Simulation summary

## B2SbAs in P-4m2
PBEsol results
polycrystalline transverse sound velocity: 4.194 km s⁻¹
Debye temperature Θ_D from the average sound velocity: 548.5 K

## Cr₃FeCo₄ in #11
MEAM (force field) results
polycrystalline transverse sound velocity: 2.363 km s⁻¹
Debye temperature Θ_D from the average sound velocity: 353.7 K